Calculated properties

[DFT (LDA)] polar orthorhombic (Pca21) ZrO2 with Ge on 6.25% of the cation sites and Ti on 6.25% of the cation sites, stress-free, one quasi-random Zr28Ge2Ti2O64 cell, single domain, axis 1 the long one and 3 along the polarization as counted from fluorite (remark: not checked against measurements): piezoelectric coefficient e33 = -2.52 C/m², piezoelectric coefficient e31 = -2.55 C/m², piezoelectric coefficient e32 = -2.65 C/m², piezoelectric coefficient e15 = -0.31 C/m², piezoelectric coefficient e24 = 1.08 C/m²
[DFT-PBEsol] polar orthorhombic ZrO2 (space group Pca2_1) with 3.12% of the cations replaced by Sc and 1.56% of the anions replaced by H, σ = 0, Zr31ScO63H SQS (one configuration), monodomain, direction 1 = longest axis, direction 3 = +P defined from the fluorite structure (remark: not checked against measurements): piezoelectric coefficient e33 = -1.47 C/m², piezoelectric coefficient e31 = -1.48 C/m², piezoelectric coefficient e32 = -1.74 C/m², piezoelectric coefficient e15 = -0.25 C/m², piezoelectric coefficient e24 = 0.73 C/m²
[r2SCAN+rVV10] polar orthorhombic (Pca21) ZrO2 with La on 6.25% of the cation sites and Cl on 3.12% of the anion sites, stress-free, one quasi-random Zr30La2O62Cl2 cell, single domain, axis 1 the long one and 3 along the polarization as counted from fluorite (remark: not checked against measurements): piezoelectric coefficient e33 = -1.88 C/m², piezoelectric coefficient e31 = -1.76 C/m², piezoelectric coefficient e32 = -1.92 C/m², piezoelectric coefficient e15 = -0.25 C/m², piezoelectric coefficient e24 = 0.64 C/m²
[hybrid DFT (HSE06)] Si/Sn co-substituted Pca2₁ ZrO2 (Si on 3.12% of cation sites, Sn on 3.12% of cation sites), σ = 0, Zr30SiSnO64 SQS (one configuration), monodomain, direction 1 = longest axis, direction 3 = +P defined from the fluorite structure (remark: not checked against measurements): piezoelectric coefficient e33 = -1.85 C/m², piezoelectric coefficient e31 = -2.63 C/m², piezoelectric coefficient e32 = -2.00 C/m², piezoelectric coefficient e15 = -0.48 C/m², piezoelectric coefficient e24 = 0.73 C/m²
[r2SCAN+rVV10] Sc-substituted wurtzite ZnO (cation-site fraction 8.33%) with compensating cation vacancies (cation-site fraction 4.17%), zero stress, one Zn42Sc4O48 special quasirandom structure (SQS), single-domain (remark: not checked against measurements; functionals disagree widely): piezoelectric coefficient e33 = 1.86 C/m²
[DFT-PBEsol] Mg-doped polar orthorhombic (Pca2_1) Hf0.5Zr0.5O2 with Mg on 3.12% of cation sites, compensating vacancies on 1.56% and uncompensated vacancies on 1.56% of the O sites, σ = 0, Zr16Hf15MgO62 SQS (one configuration), monodomain, direction 1 = longest axis, direction 3 = +P defined from the fluorite structure (remark: not checked against measurements): piezoelectric coefficient e33 = -1.14 C/m², piezoelectric coefficient e31 = -0.91 C/m², piezoelectric coefficient e32 = -1.26 C/m², piezoelectric coefficient e15 = -0.03 C/m², piezoelectric coefficient e24 = 0.94 C/m²
[r2SCAN+rVV10] Hf0.5Zr0.5O2 (polar orthorhombic, Pca2_1) co-doped with La on 6.25% and Y on 6.25% of cation sites, with charge-compensating vacancies on 3.12% of the O sublattice, σ = 0, Hf14Zr14La2Y2O62 SQS (one configuration), monodomain, direction 1 = longest axis, direction 3 = +P defined from the fluorite structure (remark: not checked against measurements): piezoelectric coefficient e33 = -0.99 C/m², piezoelectric coefficient e31 = -0.55 C/m², piezoelectric coefficient e32 = -1.04 C/m², piezoelectric coefficient e15 = 0.12 C/m², piezoelectric coefficient e24 = 0.70 C/m²
[r2SCAN+rVV10] hexagonal wurtzite Zn0.67Mg0.33O having Na on 8.33% of its cation sites and compensating vacancies on 4.17% of its O sites, zero stress, one Zn28Mg16Na4O46 special quasirandom structure (SQS), single-domain (remark: not checked against measurements): piezoelectric coefficient e33 = 1.50 C/m², piezoelectric coefficient e31 = -0.45 C/m², piezoelectric coefficient e15 = -0.49 C/m², e31,f = -1.31 C/m²
[hybrid DFT (HSE06)] polar orthorhombic (Pca21) HfO2 with Sc on 3.12% of the cation sites and V on 3.12% of the cation sites, stress-free, one quasi-random Hf30ScVO64 cell, single domain, axis 1 the long one and 3 along the polarization as counted from fluorite (remark: not checked against measurements): piezoelectric coefficient e33 = -1.49 C/m², piezoelectric coefficient e31 = -2.57 C/m², piezoelectric coefficient e32 = -1.61 C/m², piezoelectric coefficient e15 = -0.57 C/m², piezoelectric coefficient e24 = 0.50 C/m²
[r2SCAN+rVV10] polar orthorhombic (Pca21) HfO2 with Sc on 6.25% of the cation sites and Mo on 3.12% of the cation sites, stress-free, one quasi-random Hf29Sc2MoO64 cell, single domain, axis 1 the long one and 3 along the polarization as counted from fluorite (remark: not checked against measurements): piezoelectric coefficient e33 = -1.49 C/m², piezoelectric coefficient e31 = -1.98 C/m², piezoelectric coefficient e32 = -1.63 C/m², piezoelectric coefficient e15 = -0.30 C/m², piezoelectric coefficient e24 = 0.66 C/m²
[r2SCAN+rVV10] ZrO2:Ho (Pca2₁, 12.5% cation-site substitution, 3.12% of O sites vacant for charge balance), σ = 0, Zr28Ho4O62 SQS (one configuration), monodomain, direction 1 = longest axis, direction 3 = +P defined from the fluorite structure (remark: not checked against measurements; a more distorted form of the stress-free polar phase is lower): piezoelectric coefficient e33 = -1.08 C/m², piezoelectric coefficient e31 = -0.33 C/m², piezoelectric coefficient e32 = -1.29 C/m², piezoelectric coefficient e15 = 0.03 C/m², piezoelectric coefficient e24 = 0.78 C/m²